Task: estimate the r2SCAN on HSE06 geometries result for the (Mg_Al–Zr_Al) defect complex in alpha-Al₂O₃ (charge +1, spin 1/2, about C1 symmetry, nucleus: O with 4 Al at 1.89 to 2.07 Å, 2.37 Å from the atom with the most spin).
Answer: ¹⁷O nuclear quadrupole coupling e²Qq/h -3.25 MHz and Voronoi atomic spin population ρ 0.289 electrons

Q: What does PBEsol on HSE06 geometries give for the (Nb_Hf–Sr_Hf) defect complex in monoclinic HfO₂ [P2₁/c] (charge -2, spin 1/2, about C1 symmetry, nucleus: O with 3 Hf at 2.06 to 2.31 Å and 1 Nb at 2.32 Å, 2.32 Å from the atom with the most spin) (remark: the sign means little, as η is near 1)?
A: The ¹⁷O nuclear quadrupole coupling e²Qq/h is 1.07 MHz.